DFT results

hexagonal lithium peroxide, substitutional N on the O site by r2SCAN with HSE06 band edges => unpaired electron number in the q = +1 state 0.00, unpaired electron number in the q = 0 state 1, unpaired electron number in the q = -1 state 0.00
Ba2Ag2CoO2Se2 (I4/mmm), (001) surface plane, top layer a half layer of Se, then 2 Ag and, on the other side, top layer a half layer of Se, then Ba by DFT-r2SCAN => average surface energy 0.75 J m⁻², onset of empty surface states below the bulk CB edge 0.73 eV, mean tensile surface stress τ (in-plane average) 0.6 N/m
MnNi5 (Cmmm), (010) surface, ending in 2 Ni over MnNi by DFT-r2SCAN => E_surf 2.5 J m⁻²
ScB4 (P4/mbm), (111) surface, ending in half a plane of Sc over 2 B by DFT-r2SCAN => average surface stress (fxx + fyy)/2 (positive in tension) 1.3 N/m